Calculated properties

YMoSi in #129 by PBEsol → energy of formation -0.58 eV/atom
SrZn2GeSi in #107 by r2SCAN → energy of formation -0.39 eV/atom